Simulation summary

compound  symmetry  method  result
NH<sub>4</sub>B<sub>11</sub>O<sub>16</sub>(OH)<sub>2</sub>  #15  r2SCAN+rVV10  H–O nearest-neighbor distance 0.98 Å; N–H nearest-neighbor distance 1.02 Å; B–O nearest-neighbor distance 1.34 Å
CoRuIr  Imm2  r²SCAN  Ru–Ir nearest-neighbor distance 2.59 Å; Co–Ru nearest-neighbor distance 2.61 Å
LiTlAg<sub>2</sub>Br<sub>6</sub>  #146  r2SCAN+rVV10  Li–Br nearest-neighbor distance 2.64 Å; Ag–Br nearest-neighbor distance 2.73 Å; Tl–Br nearest-neighbor distance 2.75 Å
BaSrAuGeSi<sub>2</sub>  #69  r²SCAN  nearest-neighbour Si–Si distance 2.35 Å; Au–Si nearest-neighbor distance 2.44 Å; Ge–Si nearest-neighbor distance 2.44 Å; Sr–Ge nearest-neighbor distance 3.37 Å; Ba–Ge nearest-neighbor distance 3.48 Å
Mo<sub>5</sub>MnRh<sub>6</sub>  #65  r²SCAN  nearest-neighbour Mo–Mo distance 2.68 Å; Mo–Rh nearest-neighbor distance 2.70 Å; Mn–Rh nearest-neighbor distance 2.72 Å
SrAuAl4  Cmcm  r²SCAN  Au–Al nearest-neighbor distance 2.51 Å; nearest-neighbour Al–Al distance 2.71 Å; Sr–Al nearest-neighbor distance 3.04 Å
CsCdCmSe<sub>3</sub>  #63  r2SCAN+rVV10  Cd–Se nearest-neighbor distance 2.60 Å; d<sub>NN</sub>(Cm–Se) 2.95 Å; Cs–Se nearest-neighbor distance 3.60 Å
C<sub>12</sub>H<sub>12</sub>O<sub>7</sub>  #2  r2SCAN+rVV10  H–O nearest-neighbor distance 1.01 Å; C–H nearest-neighbor distance 1.08 Å; C–O nearest-neighbor distance 1.22 Å; nearest-neighbour C–C distance 1.38 Å
LaCoBN  P4/nmm  r²SCAN  B–N nearest-neighbor distance 1.49 Å; Co–B nearest-neighbor distance 2.10 Å; La–N nearest-neighbor distance 2.56 Å
Pd<sub>5</sub>Ga<sub>2</sub>Al  #55  r²SCAN  Pd–Al nearest-neighbor distance 2.50 Å; Pd–Ga nearest-neighbor distance 2.59 Å
Zr4RhPt  I422  r²SCAN  Rh–Pt nearest-neighbor distance 2.78 Å; Zr–Rh nearest-neighbor distance 2.83 Å
Ba<sub>8</sub>Bi<sub>5</sub>Sb  #82  r2SCAN+rVV10  Ba–Sb nearest-neighbor distance 3.51 Å; Ba–Bi nearest-neighbor distance 3.55 Å
Sr<sub>3</sub>YSn<sub>6</sub>  #167  r²SCAN  nearest-neighbour Sn–Sn distance 2.85 Å; Y–Sn nearest-neighbor distance 3.18 Å; Sr–Sn nearest-neighbor distance 3.36 Å
Th<sub>2</sub>Os<sub>2</sub>Si<sub>2</sub>C  #12  r²SCAN  Os–C nearest-neighbor distance 1.91 Å; Os–Si nearest-neighbor distance 2.42 Å; Th–C nearest-neighbor distance 2.75 Å
BaPd<sub>2</sub>Zn<sub>2</sub>  #139  r²SCAN  Pd–Zn nearest-neighbor distance 2.57 Å; Ba–Pd nearest-neighbor distance 3.43 Å
C12H24HgI2O6  C2/m  r2SCAN+rVV10  H–C nearest-neighbor distance 1.10 Å; C–O nearest-neighbor distance 1.41 Å; Hg–I nearest-neighbor distance 2.65 Å
Ta<sub>3</sub>CuAl<sub>2</sub>C  #227  r²SCAN  Ta–C nearest-neighbor distance 2.17 Å; Cu–Al nearest-neighbor distance 2.52 Å
TmNbO<sub>4</sub> (thulium niobate)  #15  r²SCAN  Nb–O nearest-neighbor distance 1.86 Å; Tm–O nearest-neighbor distance 2.27 Å
carlinite (thallium(I) sulfide)  -  r2SCAN+rVV10  Tl–S nearest-neighbor distance 2.83 Å
C<sub>13</sub>H<sub>14</sub>FNO<sub>2</sub>S<sub>2</sub>Si  #2  r2SCAN+rVV10  H–C nearest-neighbor distance 1.08 Å; nearest-neighbour C–C distance 1.21 Å; N–C nearest-neighbor distance 1.30 Å; C–F nearest-neighbor distance 1.38 Å; O–S nearest-neighbor distance 1.44 Å; C–S nearest-neighbor distance 1.73 Å
Sr<sub>2</sub>Pd<sub>2</sub>ZnAl  #72  r²SCAN  Pd–Al nearest-neighbor distance 2.53 Å; Pd–Zn nearest-neighbor distance 2.62 Å; Sr–Pd nearest-neighbor distance 3.26 Å
V2Pd8Au  C2/m  r²SCAN  V–Pd nearest-neighbor distance 2.65 Å; Pd–Au nearest-neighbor distance 2.75 Å
Ba<sub>2</sub>Pd<sub>3</sub>CuGe<sub>4</sub>  #115  r²SCAN  Cu–Ge nearest-neighbor distance 2.54 Å; Pd–Ge nearest-neighbor distance 2.54 Å; Ba–Ge nearest-neighbor distance 3.42 Å
La<sub>2</sub>PdPtSi<sub>4</sub>  #38  r²SCAN  Pd–Si nearest-neighbor distance 2.44 Å; Pt–Si nearest-neighbor distance 2.44 Å; nearest-neighbour Si–Si distance 2.46 Å; La–Si nearest-neighbor distance 3.23 Å